Computed values

RPBE//rev-vdW-DF2 predicts that CH3C(O)NCH2* → CH3C(O)NCH* + H* on Ru(10-15) (remark: not checked against measurements) has a reaction energy E_rxn, non-interacting separate adsorbates of 0.19 eV.
r2SCAN+rVV10//rev-vdW-DF2 predicts that the reaction iPr-dad* → CH3CH(CH3)NCHCNCH(CH3)CH3* + H* on Si-terminated NiSi2(111) (iPr-dad: 1,4-diisopropyl-1,4-diazabutadiene) (remark: the same calculation in rev-vdW-DF2 missed its lab check) has a forward activation barrier from the adsorbed reactant of 1.18 eV and a transition-state level on the energy profile, with the gas-phase reactant as zero of -1.81 eV.
PBEsol gives Mn substituting for Al at the Σ3 (111)[1-10] symmetric tilt grain boundary in CsCl-type NiAl (1.76 solute atoms per nm²) (remark: not checked against measurements) an E_seg at the most stable site vs. the same site type in bulk NiAl (negative if bound) of 0.00 eV.
r2SCAN + transition-state theory with a kT/h prefactor predicts that an As dangling bond (back-bonds to one As, one Ga and one In) near Al2O3 on In0.5Ga0.5As(001) with an As-terminated surface (1.3 Å into the In0.5Ga0.5As from interface 1, the upper As-terminated (001) face of In0.5Ga0.5As against Al2O3, total charge 0, reaction: As-H + H2O → As-OH + H2) (remark: one path at one site in one model; an end point may not be fully relaxed; more than one step, with one saddle converged; the path dips below its end; not checked against measurements) has a base-10 logarithm of the reverse rate constant (s⁻¹) including zero-point energy at 125 °C of -1.5 and a base-10 logarithm of the reverse rate constant (s⁻¹) including zero-point energy at 400 °C of 4.6.
r2SCAN+rVV10 predicts that P42/nmc-phase ZrO2 with 6.25% Y and 3.12% Si cation substitution, compensated by vacancies on 1.56% of the O sites (stress-free, one quasi-random Zr29Y2SiO63 cell) has an effective coordination number of O of 3.2 and an average length of bonds to O of 2.125 angstrom.
ωB97M-V//ωB97X-D3(BJ) gives the gas-phase dissociative ionization e⁻ + B(NHMe)3 → B(NHMe)2⁺ + NHMe + 2 e⁻ (remark: not checked against measurements) an Eth (thermochemical, 0 K) of 10.35 eV.
r2SCAN+rVV10 gives wurtzite-type Al0.67Sc0.33N with gallium substituted on 8.33% of the cation sites ((0001) film at -2% biaxial strain, one quasi-random Al28Sc16Ga4N48 cell, lowest unconstrained path found for polarization reversal in 48 formula units) (remark: not checked against measurements) an energy barrier for polarization reversal of 75.7 meV per formula unit.
HSE06-D3(BJ)//r2SCAN+rVV10 gives the reaction SiH3(g) + H* → SiH4(g) (abstraction by a radical) at a surface Si atom on H-terminated Si(110) (1.25 nm² cell) (remark: not checked against measurements) an E_rxn (separated products vs. separated reactants) of -0.55 eV, a reaction energy excluding product desorption (separated reactants to adsorbed products) of -0.78 eV and an energy required to desorb the gaseous product of 0.23 eV.